Crystal & Case & Method & Remark & Common logarithm of the zero-point-corrected back-reaction rate in s⁻¹ at 125 °C & Common logarithm of the zero-point-corrected back-reaction rate in s⁻¹ at 400 °C \\
\hline
vacant O site near the boundary between a nitrided SiO$_{2}$ film and the polar faces of the 4H polytype of SiC & 0.4 Å into the amorphous SiO2 from interface 1, the Si face, (0001), of 4H-SiC against nitrided SiO2, total charge 0, reaction: Si-Si + NH3 → Si-NH2 + H-Si & RPBE + transition-state theory with a kT/h prefactor & one path at one site in one model; an end point may not be fully relaxed; may include a change elsewhere in the stack; not checked against measurements & -1.1 & 4.8 \\
a Si dangling bond (backed by three O) near the interface of SiO2 on Si0.75Ge0.25(110) strained to Si & 4.3 Å into the amorphous SiO2 from interface 2, total charge 0, reaction: Si-H → bare Si + H on a nearby anion & r2SCAN + transition-state theory with a kT/h prefactor & one path at one site in one model; the products have a lower arrangement; the same calculation in HSE06 missed its lab check & 6.7 & 9.5 \\
an O vacancy near the interface of SiO2 on Si0.5Ge0.5(001) strained to Si & 0.9 Å into the Si0.5Ge0.5 from interface 1, total charge 0, reaction: Si-Si + HF → Si-F + H-Si & r2SCAN + transition-state theory with a kT/h prefactor & one path at one site in one model; not checked against measurements & -17.8 & -5.0 \\
O3≡Si• dangling bond near the SiO$_{2}$/Si(110) interface & 4.3 Å into the amorphous SiO2 from interface 2, total charge 0, reaction: Si-H + H2O → Si-OH + H2 & r2SCAN+rVV10 + transition-state theory with a kT/h prefactor & one path at one site in one model; may include a change elsewhere in the stack; not checked against measurements & -14.4 & -3.0 \\
near-interfacial As-centered dangling bond (back-bond atoms: 2 Ga) in Al$_{2}$O$_{3}$-covered, As-terminated GaAs(001) & 0.7 Å into the GaAs from interface 1, the upper As-terminated (001) face of GaAs against Al2O3, total charge 0, reaction: As-H → bare As + H on a nearby anion & HSE06 + transition-state theory with a kT/h prefactor & one path at one site in one model; the atom ends bonded to another, not bare; not checked against measurements & 10.2 & 11.5 \\
an O vacancy near the interface of SiO2 on the polar faces of Al0.25Ga0.75N & 1.4 Å into the amorphous SiO2 from interface 1, the metal face, (0001), of Al0.25Ga0.75N against SiO2, total charge +1, reaction: H in the O vacancy → the vacancy + H on a nearby anion & HSE06 + transition-state theory with a kT/h prefactor & one path at one site in one model; the products have a lower arrangement; not checked against measurements & -8.0 & 0.8 \\
vacant O site near the amorphous Al$_{2}$O$_{3}$/monolayer MoS$_{2}$ interface & 1.5 Å into the amorphous Al2O3 from interface 1, total charge +2, reaction: H in the O vacancy + H on a nearby anion → the vacancy + H2 & HSE06+D3(BJ) + transition-state theory with a kT/h prefactor & one path at one site in one model; may include a change elsewhere in the stack; the products have a lower arrangement; not checked against measurements & 4.2 & 8.0 \\
N(Si)2 dangling-bond defect near the interfaces of Si$_{3}$N$_{4}$ with the polar faces of Al$_{0.25}$Ga$_{0.75}$N & 4.8 Å into the amorphous Si3N4 from interface 2, the N face, (000-1), of Al0.25Ga0.75N against Si3N4, total charge 0, reaction: N-H → bare N + H on a nearby anion & r2SCAN + transition-state theory with a kT/h prefactor & one path at one site in one model; not checked against measurements & 10.4 & 11.7 \\